Calculated properties

Formula	Symmetry	System	Method	Smallest nearest-neighbour separation between arsenic atoms [Å]	Minimum As–Mo nearest-neighbor distance [Å]	Smallest nearest-neighbour separation between molybdenum atoms [Å]
Mo	Im-3m	randomly placed As atoms on Mo sites, 3.0 per 100 lattice sites	DFT (PBEsol)	3.00	2.60	2.66